* MoS2:Nb ([Nb] = 10^19.5 cm⁻³, growth temperature 1100 °C, anion share 0.85): our DFT code (r2SCAN) log10 of the hole concentration in cm⁻³ 19.04, acceptor transition level relative to the VBM 0.0980 eV, supersaturation expressed as a chemical potential difference -0.906 eV
* WS2, doped with 10^20.67 cm⁻³ Ta, grown at 1100 °C with anion share 0.6: VASP (PBEsol) log10 of the hole concentration in cm⁻³ 20.67, supersaturation expressed as a chemical potential difference -0.252 eV
* crystal of GaSe with phosphorus doping of 10^20.5 per cm³, thermally annealed at 500 °C following 500 °C growth at anion share 1 under hydrogen at 10^0 bar: VASP (PBEsol with hybrid band edges) log10 of the hole concentration in cm⁻³ 18.98, log10 of the number of compensating elementary charges per cm³ 16, supersaturation expressed as a chemical potential difference 0.433 eV
* crystal of ZnTe with lithium doping of 10^16.3 per cm³, thermally annealed at 450 °C following 1000 °C growth at anion share 0.55 under hydrogen at 10^0 bar: our DFT code (r2SCAN) log10 of the hole concentration in cm⁻³ 18.67, log10 of the number of compensating elementary charges per cm³ 13.31, log10 dopant solubility [cm^-3] 20.60, supersaturation expressed as a chemical potential difference -1.29 eV
* CuI:Na ([Na] = 10^15.1 cm⁻³, growth temperature 300 °C, anion share 1): HSE (33% exact exchange) defect energies in mass action log10 of the hole concentration in cm⁻³ 20.72, log10 of the number of compensating elementary charges per cm³ 12.38, log10 dopant solubility [cm^-3] 14.15, supersaturation expressed as a chemical potential difference 0.109 eV
* 4H polytype of SiC containing 10^17.9 Al dopant atoms/cm³ after growth at 1750 °C with anion share 0.8: our DFT code (r2SCAN) log10 of the hole concentration in cm⁻³ 17.38, log10 dopant solubility [cm^-3] 20.20, supersaturation expressed as a chemical potential difference -1.55 eV
* GaAs:C ([C] = 10^18.5 cm⁻³, growth temperature 725 °C, anion share 0): VASP (PBEsol with hybrid band edges) log10 of the hole concentration in cm⁻³ 18.47, acceptor transition level relative to the VBM 0.0205 eV, log10 of the number of compensating elementary charges per cm³ 16.86, supersaturation expressed as a chemical potential difference 1.18 eV
* germanium containing 10^20.62 gallium atoms per cm³, grown in a 10^−2.5 bar hydrogen atmosphere at 900 °C and then heat-treated at 400 °C: HSE (25% exact exchange in Si, 33% in Ge) defect energies with mass action log10 of the hole concentration in cm⁻³ 20.62, log10 dopant solubility [cm^-3] 20.72
* silicon containing 10^19.4 gallium atoms per cm³, grown in a 10^−1.5 bar hydrogen atmosphere at 1200 °C and then heat-treated at 650 °C: HSE (25% exact exchange in Si, 33% in Ge) defect energies with mass action log10 of the hole concentration in cm⁻³ 19.40, log10 dopant solubility [cm^-3] 20.06, supersaturation expressed as a chemical potential difference -0.341 eV
* Ge:Ga,Sn grown at 750 °C with [Ga] = 10^20.41 cm⁻³ and [Sn] = 10^20 cm⁻³: HSE (25% exact exchange in Si, 33% in Ge) defect energies in mass action log10 of the hole concentration in cm⁻³ 20.41, log10 dopant solubility [cm^-3] 20.60
* GaAs:Mg ([Mg] = 10^18.5 cm⁻³, growth temperature 600 °C, anion share 0.5): our DFT code (r2SCAN) log10 of the hole concentration in cm⁻³ 18.50, log10 dopant solubility [cm^-3] 18.87, supersaturation expressed as a chemical potential difference -0.128 eV
* SnSe:Na ([Na] = 10^20.42 cm⁻³, growth temperature 700 °C, anion share 1): our DFT code (r2SCAN) log10 of the hole concentration in cm⁻³ 20.54, log10 of the number of compensating elementary charges per cm³ 16.73, supersaturation expressed as a chemical potential difference -0.108 eV